DFT results

hcp Ag (P63/mmc), +2.4% biaxial strain in the (10-10) plane by EAM (force field) => lowest optical phonon at the zone centre (negative if imaginary) 64.67 cm⁻¹